First-principles data

ordered Zr$_{0.5}$Ti$_{0.5}$Zn$_2$ (F$\bar{4}$3m) was studied in r2SCAN, where its density of states within about 0.2 eV of the Fermi energy equals 0.383 states/eV per atom, its spin polarization near E$_F$ equals 11.61 % and its maximum local spin moment equals 1.522 Bohr magnetons.

Z-phase TaCrN (P4/nmm) (+1.5% biaxial strain in the (001) plane) was studied in PBEsol, where its density of states within about 0.2 eV of the Fermi energy equals 0.386 states/eV per atom, its E$_{strain}$ equals 11.70 meV per atom and its average in-plane stress (σ$_{xx}$ + σ$_{yy}$)/2 (tensile > 0) equals 10.91 GPa.

Within WC, A15 Mo$_3$Sn is found to have a density of states within about 0.2 eV of the Fermi energy of 0.568 states/eV per atom.

Pt$_2$Al$_3$ (R$\bar{3}$m) was studied in r2SCAN (remark: doubtful), where its density of states within about 0.2 eV of the Fermi energy equals 0.306 states/eV per atom.

Ta$_2$GeB (P6$_3$/mmc) was studied in SCAN, where its density of states within about 0.2 eV of the Fermi energy equals 0.437 states/eV per atom.

Within r2SCAN, CuSnSbTe (R3m) is found to have a density of states within about 0.2 eV of the Fermi energy of 0.119 states/eV per atom.

HfTiSe6 (Pm) was studied in rVV10, where its density of states within about 0.2 eV of the Fermi energy equals 0.217 states/eV per atom.

NiAgPb4 (P4/mmm) was studied in OFR2, where its density of states within about 0.2 eV of the Fermi energy equals 0.531 states/eV per atom.

MoRhCu (Imm2) was studied in HSEsol, where its density of states within about 0.2 eV of the Fermi energy equals 0.456 states/eV per atom and its mean Fermi speed equals 6.010 10⁵ m/s.

Sc$_3$N (R$\bar{3}$c) was studied in AM05, where its density of states within about 0.2 eV of the Fermi energy equals 1.364 states/eV per atom.

SrNb2Au2 (I4/mmm) was studied in r²SCAN+SOC, where its density of states within about 0.2 eV of the Fermi energy equals 0.970 states/eV per atom.

Within r²SCAN+SOC, La$_6$Cu$_3$Ni (Amm2) (+1% uniaxial strain along [010]) is found to have a density of states within about 0.2 eV of the Fermi energy of 0.963 states/eV per atom.

Nb$_3$Ru$_4$Ag (I4/mmm) was studied in TM, where its density of states within about 0.2 eV of the Fermi energy equals 0.340 states/eV per atom.

tetragonal MgAuCu₂ (I4̄m2) was studied in rSCAN, where its density of states within about 0.2 eV of the Fermi energy equals 0.285 states/eV per atom and its mean Fermi speed equals 11.49 10⁵ m/s.

delta-AuSn was studied in LDA (VWN), where its density of states within about 0.2 eV of the Fermi energy equals 0.329 states/eV per atom and its mean Fermi speed equals 11.39 10⁵ m/s.

Ga$_3$P$_2$Bi (P3m1) (on the lattice of Ga3P2Sb) was studied in r2SCAN, where its density of states within about 0.2 eV of the Fermi energy equals 0.091 states/eV per atom.